Computed values

formula, space group, method, result
cubic LaMg2In intermetallic, "F-43m, No. 216", r2SCAN, 5d orbital population per La atom (occupied states) 3.0; La 5d-band center vs. E_F (occupied states) -2.11 eV; 4f orbital population per La atom (occupied states) 0.2; La 4f-band center vs. E_F (occupied states) -0.99 eV; 5s orbital population per In atom (occupied states) 1.3; In 5s-band center vs. E_F (occupied states) -5.86 eV
monoclinic RbK3Ag2Sb2 (rubidium potassium silver antimonide), "Pm, No. 6", r2SCAN+rVV10, 5s orbital population per Sb atom (occupied states) 1.7; occupied Sb 5s band centre relative to the VBM -8.15 eV; 5p orbital population per Sb atom (occupied states) 4.5; occupied Sb 5p band centre relative to the VBM -0.89 eV
BaAgIn, Pnma, r2SCAN, 5p orbital population per Ba atom (occupied states) 6.0; Ba 5p-band center vs. E_F (occupied states) -14.20 eV; 4d orbital population per Ag atom (occupied states) 9.8; Ag 4d-band center vs. E_F (occupied states) -5.05 eV; 5s orbital population per In atom (occupied states) 1.6; In 5s-band center vs. E_F (occupied states) -5.38 eV
Y4SnTe2Se, P2/m, r2SCAN+rVV10, 4d orbital population per Y atom (occupied states) 2.1; Y 4d-band center vs. E_F (occupied states) -3.20 eV; 5s orbital population per Sn atom (occupied states) 1.3; Sn 5s-band center vs. E_F (occupied states) -7.78 eV; 5p orbital population per Sn atom (occupied states) 3.2; Sn 5p-band center vs. E_F (occupied states) -2.06 eV
hexagonal Hf4InSiC2, "P-6m2, No. 187", r2SCAN, 5d orbital population per Hf atom (occupied states) 3.0; 5s orbital population per In atom (occupied states) 1.1; In 5s-band center vs. E_F (occupied states) -5.54 eV; 5p orbital population per In atom (occupied states) 2.3; In 5p-band center vs. E_F (occupied states) -2.69 eV; 3p orbital population per Si atom (occupied states) 2.8
Pb4Ti2Ta2O13, Imm2, r2SCAN, 5d orbital population per Ta atom (occupied states) 2.3; occupied Ta 5d band centre relative to the VBM -3.81 eV; 2p orbital population per O atom (occupied states) 4.9; occupied O 2p band centre relative to the VBM -2.33 eV
monoclinic SrCdInCl5 (strontium cadmium indium chloride), "C2/c, No. 15", r2SCAN+rVV10, 4d orbital population per Cd atom (occupied states) 10; occupied Cd 4d band centre relative to the VBM -7.64 eV; 5s orbital population per In atom (occupied states) 2.0; occupied In 5s band centre relative to the VBM -1.69 eV; 5p orbital population per In atom (occupied states) 0.7; 3p orbital population per Cl atom (occupied states) 5.7
monoclinic C3H8NO6PZn, "P21/c, No. 14", r2SCAN+rVV10, 2p orbital population per N atom (occupied states) 3.9; occupied N 2p band centre relative to the VBM -6.78 eV; 1s orbital population per H atom (occupied states) 0.6; occupied H 1s band centre relative to the VBM -5.36 eV; 3d orbital population per Zn atom (occupied states) 9.9; occupied Zn 3d band centre relative to the VBM -3.84 eV
tetragonal MgAuZn2 intermetallic, "I-4m2, No. 119", r2SCAN, 5d orbital population per Au atom (occupied states) 9.8; Au 5d-band center vs. E_F (occupied states) -5.41 eV; 3d orbital population per Zn atom (occupied states) 10; Zn 3d-band center vs. E_F (occupied states) -7.93 eV
tetragonal Sr2Au3ZnSb4 (strontium gold zinc antimonide), "P-4m2, No. 115", r2SCAN+rVV10, 5p orbital population per Sb atom (occupied states) 4.0; Sb 5p-band center vs. E_F (occupied states) -3.59 eV
tetragonal Rh5PdAl4 intermetallic, "P4/mmm, No. 123", r2SCAN, 4d orbital population per Rh atom (occupied states) 8.5; Rh 4d-band center vs. E_F (occupied states) -3.02 eV; 4d orbital population per Pd atom (occupied states) 9.3; Pd 4d-band center vs. E_F (occupied states) -2.47 eV; 3p orbital population per Al atom (occupied states) 2.0; Al 3p-band center vs. E_F (occupied states) -4.50 eV
orthorhombic BaCoGe (barium cobalt germanide), "Cmme, No. 67", r2SCAN+rVV10, 5p orbital population per Ba atom (occupied states) 6.0; Ba 5p-band center vs. E_F (occupied states) -13.98 eV; 3d orbital population per Co atom (occupied states) 7.9; Co 3d-band center vs. E_F (occupied states) -2.14 eV; 4s orbital population per Ge atom (occupied states) 1.6; Ge 4s-band center vs. E_F (occupied states) -8.61 eV
cubic Mo4Fe25 intermetallic, "I-43m, No. 217", r2SCAN, 4d orbital population per Mo atom (occupied states) 5.4; Mo 4d-band center vs. E_F (occupied states) -2.83 eV; 3d orbital population per Fe atom (occupied states) 6.7; Fe 3d-band center vs. E_F (occupied states) -2.64 eV
K4CoO4, P42/nmc, r2SCAN+U, 3p orbital population per K atom (occupied states) 6.0; occupied K 3p band centre relative to the VBM -12.73 eV; 3d orbital population per Co atom (occupied states) 6.7; occupied Co 3d band centre relative to the VBM -4.70 eV; 2p orbital population per O atom (occupied states) 5.2; occupied O 2p band centre relative to the VBM -1.40 eV
hexagonal Sc2Co12B7 (scandium cobalt boride), "P-6, No. 174", r2SCAN, 3d orbital population per Sc atom (occupied states) 1.9; Sc 3d-band center vs. E_F (occupied states) -2.72 eV; 3d orbital population per Co atom (occupied states) 7.8; Co 3d-band center vs. E_F (occupied states) -2.09 eV; 2p orbital population per B atom (occupied states) 2.7; B 2p-band center vs. E_F (occupied states) -4.06 eV
rhombohedral Ba2PdIr3O12 (barium palladium iridium oxide), "R-3m, No. 166", r2SCAN, 2p orbital population per O atom (occupied states) 4.9; O 2p-band center vs. E_F (occupied states) -3.75 eV
orthorhombic HfTiAs (hafnium titanium arsenide), "Pnma, No. 62", r2SCAN, 5d orbital population per Hf atom (occupied states) 3.2; Hf 5d-band center vs. E_F (occupied states) -2.34 eV; 3d orbital population per Ti atom (occupied states) 3.1; Ti 3d-band center vs. E_F (occupied states) -1.42 eV; 4s orbital population per As atom (occupied states) 1.4; As 4s-band center vs. E_F (occupied states) -12.19 eV
Rb5Zr2F13, C2/m, r2SCAN, 4p orbital population per Rb atom (occupied states) 6.0; occupied Rb 4p band centre relative to the VBM -6.79 eV; 4d orbital population per Zr atom (occupied states) 1.5; occupied Zr 4d band centre relative to the VBM -2.38 eV; 2p orbital population per F atom (occupied states) 5.7; occupied F 2p band centre relative to the VBM -1.25 eV
K2MnCr2S6, C2/m, r2SCAN, 3p orbital population per S atom (occupied states) 4.8; occupied S 3p band centre relative to the VBM -2.64 eV
orthorhombic NaCo2InF8 (sodium cobalt indium fluoride), "Cmmm, No. 65", r2SCAN+U, 3d orbital population per Co atom (occupied states) 7.1; occupied Co 3d band centre relative to the VBM -2.13 eV; 5s orbital population per In atom (occupied states) 0.4; occupied In 5s band centre relative to the VBM -6.73 eV; 5p orbital population per In atom (occupied states) 0.5; occupied In 5p band centre relative to the VBM -5.08 eV
tetragonal Fr2EuH4 (francium europium hydride), "I4/mmm, No. 139", r2SCAN+rVV10, 5d orbital population per Eu atom (occupied states) 1.3; occupied Eu 5d band centre relative to the VBM -3.92 eV; 4f orbital population per Eu atom (occupied states) 7.0; occupied Eu 4f band centre relative to the VBM -0.08 eV; 1s orbital population per H atom (occupied states) 1.4; occupied H 1s band centre relative to the VBM -3.46 eV
orthorhombic Rb5CeO4 (rubidium cerium oxide), "Cmmm, No. 65", r2SCAN+rVV10, 4p orbital population per Rb atom (occupied states) 5.9; Rb 4p-band center vs. E_F (occupied states) -12.46 eV; 5d orbital population per Ce atom (occupied states) 1.5; Ce 5d-band center vs. E_F (occupied states) -3.36 eV; 4f orbital population per Ce atom (occupied states) 0.9; Ce 4f-band center vs. E_F (occupied states) -2.34 eV
tetragonal Mg2HfIn intermetallic, "P4/mmm, No. 123", r2SCAN, 5d orbital population per Hf atom (occupied states) 3.6; Hf 5d-band center vs. E_F (occupied states) -1.55 eV; 5s orbital population per In atom (occupied states) 1.3; In 5s-band center vs. E_F (occupied states) -6.06 eV; 5p orbital population per In atom (occupied states) 3.1; In 5p-band center vs. E_F (occupied states) -2.58 eV
tetragonal Fe15GaAl4 intermetallic, "P4/mmm, No. 123", r2SCAN, 3d orbital population per Fe atom (occupied states) 6.8; Fe 3d-band center vs. E_F (occupied states) -2.64 eV; 4s orbital population per Ga atom (occupied states) 1.3; Ga 4s-band center vs. E_F (occupied states) -7.54 eV; 4p orbital population per Ga atom (occupied states) 2.7; Ga 4p-band center vs. E_F (occupied states) -4.02 eV